## Mn2SbO2(AsO4) (Pnma, No. 62)
r2SCAN+U results
formation energy: -1.75 eV atom⁻¹

## Sr2Sn (Pnma, No. 62), light: 638, lifetime: 1, gap: G0W0, bands: semilocal
a photovoltaic cell's simulation (drift-diffusion, with G0W0's gap and AMSET on r2SCAN's bands) results
ηPV (638 nm laser illumination): 13.5 %
open-circuit photovoltage under laser excitation at 638 nm: 0.38 V
Jsc/Pin (638 nm laser): 515 mA/W
fill factor under 638 nm laser illumination: 68 %

## Y3RuGe2 (Pnma, No. 62)
r2SCAN results
V/N: 23.0 Å^3/atom

## AgGaTeSe (I2_12_12_1, No. 24)
r2SCAN results
V/N: 27.7 Å^3/atom